{"formula": "AlSe", "sg": "P63/mmc", "xc": "r2SCAN meta-GGA", "net spin moment [μ_B/atom]": 0.00}
{"formula": "ordered Hf0.5Zr0.5Mo2", "sg": "F-43m, cubic", "xc": "r2SCAN meta-GGA", "net spin moment [μ_B/atom]": 0.00}
{"formula": "V3Te", "sg": "Pm-3n, cubic", "xc": "r2SCAN meta-GGA", "net spin moment [μ_B/atom]": 0.00}
{"formula": "Y2SnSb", "sg": "Cmcm", "xc": "r²SCAN+rVV10", "net spin moment [μ_B/atom]": 0.00}
{"formula": "BaNiO3-type BaZrSe3", "xc": "r²SCAN+rVV10", "net spin moment [μ_B/atom]": 0.00}
{"formula": "Cs2HfCl4F2", "sg": "C2/m, monoclinic", "xc": "r²SCAN+rVV10", "net spin moment [μ_B/atom]": 0.00}
{"formula": "Th2In", "sg": "I4/mcm, tetragonal", "xc": "r2SCAN meta-GGA", "net spin moment [μ_B/atom]": 0.00}
{"formula": "ordered UGa1.5Al0.5", "sg": "P-6m2, hexagonal", "xc": "r2SCAN meta-GGA", "net spin moment [μ_B/atom]": 0.00}
{"formula": "Co2Ni4Cu", "sg": "I4/mmm, tetragonal", "xc": "r2SCAN meta-GGA", "net spin moment [μ_B/atom]": 0.91}
{"formula": "defect chalcopyrite HgGa2Se4", "sg": "I-4", "xc": "r²SCAN+rVV10", "net spin moment [μ_B/atom]": 0.00}
{"formula": "NaBS2", "sg": "R-3c", "xc": "r²SCAN+rVV10", "net spin moment [μ_B/atom]": 0.00}
{"formula": "Ca4Al6O13", "sg": "I-43m", "xc": "r2SCAN meta-GGA", "net spin moment [μ_B/atom]": 0.00}